DFT results

compound  symmetry  case  theory  result
V4InAlC2(11-20) surface  P-6m2, no. 187  4.4 Å thick film  r2SCAN+D3(BJ)-ATM  density of states within about 0.2 eV of the Fermi level 0.406 states/eV per atom
Ti6Sn2O  Fm-3m, no. 225  -  HSE06  density of states within about 0.2 eV of the Fermi level 1.052 states/eV per atom
Mg2Sc2Zr  -  thin film exposing the (001) face, ~11 Å thick, indexed on the ordered crystal's axes, outermost Mg replaced by Ag  MVS  density of states within about 0.2 eV of the Fermi level 0.837 states/eV per atom
HfZrVS6  Cm, no. 8  -  r2SCAN+D3(BJ)  density of states within about 0.2 eV of the Fermi level 0.135 states/eV per atom; spin polarisation near the Fermi level 89.55 %; largest spin moment on one atom 1.090 μB
TiFeP  P-62m  (10-10) surface, 5.1 Å film  r2SCAN  density of states within about 0.2 eV of the Fermi level 0.778 states/eV per atom; spin polarisation near the Fermi level -9.96 %; largest spin moment on one atom 2.762 μB
Ti3Al7(110) surface  C2/m, no. 12  7.5 Å thick film  HSE06  density of states within about 0.2 eV of the Fermi level 0.323 states/eV per atom
ScHfN2  R-3m, no. 166  -  r2SCAN  density of states within about 0.2 eV of the Fermi level 0.221 states/eV per atom; mean Fermi velocity 8.832 10⁵ m/s
Co2CuSn4  R-3m  -  r2SCAN  density of states within about 0.2 eV of the Fermi level 0.514 states/eV per atom
Pt2ZnGa2  P4/mbm  (100) surface, 10.4 Å film  r2SCAN  density of states within about 0.2 eV of the Fermi level 0.411 states/eV per atom
Ni5Ge(100) surface  C2/m, no. 12  11.0 Å thick film  r2SCAN  density of states within about 0.2 eV of the Fermi level 0.894 states/eV per atom; spin polarisation near the Fermi level -57.05 %; largest spin moment on one atom 0.603 μB
CoCu4Al5(010) surface  C2/m, no. 12  4.0 Å thick film  PBEsol  density of states within about 0.2 eV of the Fermi level 0.520 states/eV per atom; spin polarisation near the Fermi level -2.64 %; largest spin moment on one atom 0.522 μB
bcc vanadium(11-20) surface  -  10.7 Å thick film  LDA  density of states within about 0.2 eV of the Fermi level 1.664 states/eV per atom